First-principles data

orthorhombic RbKAgBi (space group Amm2, #38) was studied in r2SCAN+rVV10, where its C11 equals 28.0 GPa, its C12 equals 6.4 GPa, its C13 equals 17.9 GPa, its C22 equals 35.7 GPa, its C23 equals 9.4 GPa and its C33 equals 31.0 GPa.
Within r2SCAN+rVV10, triclinic C18H32CuN2O8P2 (space group P-1, #2) is found to have a C45 of -0.8 GPa, a C46 of 0.8 GPa and a C56 of 0.8 GPa.
Within r²SCAN, triclinic Ba2V2O7 (barium divanadate) (space group P-1, #2) is found to have a C44 of 22.0 GPa, a C55 of 17.5 GPa, a C66 of 10.5 GPa, a C14 of 5.8 GPa, a C15 of -3.1 GPa and a C16 of -0.8 GPa.
orthorhombic Ca6Mg5Al (space group Immm, #71) was studied in r²SCAN, where its C44 equals 32.2 GPa, its C55 equals 7.6 GPa and its C66 equals 32.0 GPa.
Within r²SCAN, orthorhombic HgV2O6 (mercury(II) metavanadate) (space group Pbca, #61) is found to have a C44 of 52.0 GPa, a C55 of 55.2 GPa and a C66 of 55.3 GPa.
Within r²SCAN, rhombohedral SmFeN is found to have a C11 of 257 GPa, a C12 of 92.7 GPa, a C13 of 93.4 GPa, a C33 of 319 GPa, a C44 of 85.1 GPa and a C14 of -0.3 GPa.
orthorhombic YAgS2 (space group Pnma, #62) was studied in r²SCAN, where its C11 equals 88.2 GPa, its C12 equals 42.8 GPa, its C13 equals 44.4 GPa, its C22 equals 104 GPa, its C23 equals 42.3 GPa and its C33 equals 95.4 GPa.
tetragonal YMg4Pt5 (space group P4/mmm, #123) was studied in r²SCAN, where its C11 equals 133 GPa, its C12 equals 129 GPa, its C13 equals 103 GPa, its C33 equals 218 GPa, its C44 equals 57.2 GPa and its C66 equals 76.2 GPa.
Within r²SCAN, triclinic Ca4ZrN4 (space group P-1, #2) is found to have a C44 of 31.1 GPa, a C55 of 40.6 GPa, a C66 of 49.1 GPa, a C14 of -4.8 GPa, a C15 of -9.8 GPa and a C16 of -5.2 GPa.
Within r2SCAN+rVV10, monoclinic PtTe2F (space group C2/m, #12) is found to have a C44 of 17.3 GPa, a C55 of 8.1 GPa, a C66 of 32.3 GPa, a C15 of 2.4 GPa, a C25 of -5.6 GPa and a C35 of -17.0 GPa.
Y2RhZn3 (space group Cm) was studied in r²SCAN, where its C44 equals 30.7 GPa, its C55 equals 33.4 GPa, its C66 equals 22.6 GPa, its C15 equals -2.5 GPa, its C25 equals 12.1 GPa and its C35 equals -1.4 GPa.
Within r²SCAN, tetragonal NaCuO (space group I4/mmm, #139) is found to have a C11 of 98.0 GPa, a C12 of 49.9 GPa, a C13 of 23.5 GPa, a C33 of 88.4 GPa, a C44 of 15.9 GPa and a C66 of 37.7 GPa.